HSE06 on r²SCAN geometries run on amorphous InGaZnO4 of low density (5.53 g/cm³), Ga atom (bonded to 4 O at 1.80 to 1.93 Å), defect-free, quenched sample 7 (remark: such values missed their lab check; a learned potential made the glass) finished: quadrupole coupling C_Q of ⁷¹Ga = 17.7 MHz